Calculated properties

## Ce-substituted Pca2₁ HfO2, 18.8% of cation sites, stress-free, one Hf26Ce6O64 SQS, monodomain, 1 = long axis, 3 = polarization direction with fluorite as the nonpolar reference
r2SCAN results
remark: not checked against measurements
second-order elastic constant C44: 84 GPa
second-order elastic constant C55: 74 GPa
second-order elastic constant C66: 109 GPa

## ZrO2 in space group Pca2₁ (No. 29), (011) film, +3% biaxial strain, single domain, axis 1 = long axis, axis 3 ∥ P (fluorite reference)
r2SCAN+rVV10 results
remark: not checked against measurements
second-order elastic constant C44: 80 GPa
second-order elastic constant C55: 54 GPa
second-order elastic constant C66: 99 GPa

## polar o-ZrO2 co-doped on the cation sublattice with Lu (12.5%) and Nb (12.5%), stress-free, one Zr24Lu4Nb4O64 SQS, monodomain, 1 = long axis, 3 = polarization direction with fluorite as the nonpolar reference
r2SCAN results
remark: not checked against measurements
second-order elastic constant C44: 81 GPa
second-order elastic constant C55: 74 GPa
second-order elastic constant C66: 113 GPa

## Fe-doped polar orthorhombic Hf0.5Zr0.5O2 (Pca2₁) with Fe on 18.8% of cation sites and charge-compensating vacancies on 4.69% of O sites, stress-free, one Hf13Zr13Fe6O61 SQS, monodomain, 1 = long axis, 3 = polarization direction with fluorite as the nonpolar reference
HSE06 results
remark: not checked against measurements; an electronic state is unsure
second-order elastic constant C44: 69 GPa
second-order elastic constant C55: 61 GPa
second-order elastic constant C66: 88 GPa